Calculated properties

wurtzite AlN [P63mc], Mo on Al's site, charge -1, 4 unpaired electrons, no free-carrier scattering, 1e20 defects/cm³
functional: PBEsol (partly with r²SCAN force constants) + T-matrix and Boltzmann transport
remark: the same calculation in r2SCAN missed its lab check on dopants that give free carriers; leaves out scattering by the defect's spin or reorientation; rough, as an atom is too loosely held to be harmonic; rough, as its distortion may be an artifact of one k-point
mean phonon-defect scattering rate at 2 THz (mass perturbation only): 1.2 ns⁻¹
mean phonon-defect scattering rate at 3 THz (mass perturbation only): 9.4 ns⁻¹
mean phonon-defect scattering rate at 4 THz (mass perturbation only): 69 ns⁻¹
mean phonon-defect scattering rate at 6 THz (mass perturbation only): 140 ns⁻¹
mean phonon-defect scattering rate at 8 THz (mass perturbation only): 64 ns⁻¹
mean phonon-defect scattering rate at 12 THz (mass perturbation only): 60 ns⁻¹

Co adatom on pseudomorphic 2 ML Ru/Ir(111)
functional: r²SCAN+rVV10
remark: the added element's arrangement is assumed
d(ad–Ru), shortest, most stable site: 2.41 Å
z_ad − z_top(clean) at the lowest-energy site: 1.74 Å
atoms-in-molecules (AIM) charge at the lowest-energy site: 0.19 e
adatom local spin magnetic moment, magnitude, by Hirshfeld analysis at the energetically most favourable site: 2.19 μB
hcp-hollow energy minus fcc-hollow energy: -0.215 eV

3C-carborundum [F-43m, No. 216], C-on-Si antisite defect paired with interstitial H, 3C polytype, charge +1, C3v symmetry, atom: the defect's C, with 3 C and 1 H as neighbours
functional: r2SCAN meta-GGA
on-site force constant along the stiffest axis (all other atoms fixed): 28.1 eV/Å²
intermediate principal value of the onsite force-constant tensor Φ_ii (all other atoms clamped): 28.1 eV/Å²
on-site IFC (softest axis, other atoms fixed): 18.8 eV/Å²

Ta2Si [I4/mcm], free-standing 0.98 nm diameter [001] nanowire, 24 atoms per repeat, as Ta16Si8, 300 K, current along the wire
functional: r2SCAN meta-GGA
remark: not checked against measurements; partly reconstructed from the ideal cut; magnetic here, unlike the bulk, perhaps spuriously; functionals differ widely on its moments
G_ball: 1.96 G₀
area-specific ballistic conductance G_bal/A: 0.200 ×10¹⁵ S/m²
ballistic conductance per unit area relative to bulk: 0.385
fraction of bulk conductivity at the same constant scattering time: 0.189
G↑/(G↑ + G↓) in the ballistic limit (↑ = majority spin): 57 %

zinc-blende cadmium(II) telluride [F-43m, No. 216], Ga-on-Cd substitution, growth conditions chosen to minimise the dopant's formation energy, chemical potentials of 0 eV (Ga) and -0.2 eV (Cd) referenced to the elements
functional: r²SCAN+rVV10 with HSE06 band edges
remark: not checked against measurements
E_form at the VBM (q = +1): -0.61 eV
E_form at the VBM (q = -1): 2.61 eV
formation energy with the Fermi level at midgap: 0.17 eV

amorphous In-Ga-Zn-O (In:Ga:Zn = 1:3:6), In atom (neighbours O at 2.08, 2.10 and 2.14 Å; nearest metal Zn at 2.96 Å; 3.41 Å from the defect) with the most spin in its sphere at an O vacancy holding one H (charge 0; as H on metal; the missing O was bonded to 4 Zn; nearest metals Zn at 1.8 Å, Zn at 2.2 Å, Zn at 2.8 Å, Zn at 2.9 Å and In at 3.4 Å)
functional: HSE06 on r²SCAN geometries
remark: a learned potential made the glass; it may ionize in a larger cell; this form is never the stable one in HSE06
l = 0 component of the spin population in the atom's PAW augmentation sphere: 0.239 electrons
p contribution to the atom's net spin in its projector augmented-wave (PAW) sphere: 0.053 electrons
net spin of d character in the atom's projector augmented-wave sphere: 0.005 electrons

interstitial H at the coincidence interface of Si-terminated NiSi2(111) with O-terminated α-quartz SiO2(0001), one solute atom per 0.88 nm², matched at 7:4 surface cells, rotated by 19.1°, SiO2 strained by 2.4% and 2.4%
functional: r2SCAN meta-GGA
remark: not checked against measurements; an idealized interface, with no sites tried inside the SiO2; the partner has distorted
energy of the solute at its most stable segregation site minus that at an interstitial site in bulk NiSi2: -2.06 eV

an intermediate of the gas-phase ligand exchange Mo(CH2CHCH2)Cp(CO)2 + AlH(CH3)2 → MoHCp(CO)2 + Al(CH2CHCH2)(CH3)2, singlet, with both the old and the new bonds
functional: PW6B95-D3(BJ)//ωB97X-D3(BJ)
remark: not checked against measurements
ΔH_298 with respect to the isolated reactants: -39.6 kJ mol⁻¹